DFT results

ZnCd4S2Te3 (Cm, no. 8); DFT-r2SCAN; cell volume per atom: 29.5 Å³/atom
CuHg2BSe2S2 (P1, no. 1); DFT-r2SCAN; alloy formation enthalpy from the I-4 parent compounds CuHg2BS4 and CuHg2BSe4: -0.038 meV atom⁻¹
GaBN2 (P3m1, no. 156), (11-20) surface plane, d_slab = 5.7 Å; DFT-HSE06; calculated Eg (direct): 3.164 eV
RuRh5Ni2 (I4/mmm, no. 139); r²SCAN+rVV10; DOS near EF (about ±0.4 eV): 1.015 states/eV per atom; near-EF spin polarization: -14.69 %; maximum spin magnetic moment on a single atom: 1.210 μB
ScVO4 (P2/c, no. 13), (010) surface plane, d_slab = 10.4 Å; HISS; ionization potential: 9.41 eV
V6PtAl (Pm-3), neutral Al-on-Pt antisite, 32-atom cell; DFT-r2SCAN; mean outward relaxation of the nearest neighbours around the defect: -0.016 Å; maximum atomic displacement in the host lattice: 0.051 Å
Ir3Zn (I4/mmm, no. 139), Ag substitutional on Zn, 1 of 8 replaced; SOGGA (remark: doubtful: it includes the strain energy of another functional's geometry); energy of substitution: 1.62 eV
HfGeO4 (C2/c), Na substituting for Hf, 1 in 4; DFT (LDA); calculated largest spacing between adjacent energy levels near the Fermi level: 3.090 eV; calculated E_LUMO − E_HOMO: 0.124 eV
GdSeO3Cl (Pnma, no. 62), F substitutional on O (2-fold site), 1 of 12 replaced; DFT-HSE06; energy of substitution: -0.23 eV
Zr3NO (R-3, no. 148), (0001) surface plane, d_slab = 5.2 Å; MACE-MPA-0 (machine-learned potential); surface energy σ: 1.43 J/m^2
Ge8SSe7 (Pm, no. 6), I substitutional on Se (site 3 of 5), 1 of 14 replaced; rVV10; energy of substitution: 0.56 eV
Ga6N2P3As (Cm); PET-OMat-S+D3(BJ) (machine-learned potential); cell volume per atom: 17.3 Å³/atom
wurtzite-stannite MgCu2SiSe4, Fe substitutional on Mg, 1 of 8 replaced; M08-SO (remark: doubtful: the step to a band edge, which was taken from another method's bands, may not hold here); calculated largest spacing between adjacent energy levels near the Fermi level: 4.245 eV; calculated E_LUMO − E_HOMO: 4.245 eV
La3MnGaSe7 (P63, no. 173), P substitutional on Se (site 2 of 3), 1 of 28 replaced; DFT (LDA) (remark: not the ground state); net spin magnetic moment per cell: 19 μB; maximum spin magnetic moment on a single atom: 4.497 μB
Hf4RhCu (P4/mmm, no. 123); r²SCAN+SOC; DOS near EF (about ±0.2 eV): 0.561 states/eV per atom
BaLaFeO4 (I4mm, no. 107); SevenNet-0 (machine-learned potential); cell volume per atom: 15.2 Å³/atom